Computed values

Within vdW-DF-cx, a free-standing 2D crystal of WSTe (space group P6$_{3}$mc) (1 ML) (remark: doubtful) is found to have an electron affinity of 3.16 eV.

The (11-20) surface of Sn2SeTe (space group R-3m) (8.7 Å film) was studied in HSE06@PBE, where its electron affinity equals 3.75 eV.

The (11$\bar{2}$0) facet of wurtzite BeTe (film thickness 8.0 Å) was studied in DFT-HSE06, where its electron affinity equals 2.86 eV.

A free-standing 2D crystal of PbSe (space group Cmcm) (3-layer) was studied in PW91, where its electron affinity equals 3.51 eV. Experimentally, PbSe (Fm-3m) has an electron affinity of 4.2 eV.

Within HSE06@PBE, the (111) facet of cubic Rb$_{2}$S (film thickness 18.1 Å) is found to have an electron affinity of 0.96 eV.

A sheet of WMoTe4 (space group Cm) (2 layers) was studied in r²SCAN+D3(BJ) (remark: doubtful), where its electron affinity equals 3.83 eV.

Within DFT-PBEsol, a free-standing 2D crystal of PbPTe$_{3}$ is found to have an electron affinity of 4.05 eV.

Within rSCAN, the (11$\bar{2}$0) facet of GaAlN$_{2}$ (space group R$\bar{3}$m) (film thickness 8.8 Å) is found to have an electron affinity of 4.18 eV.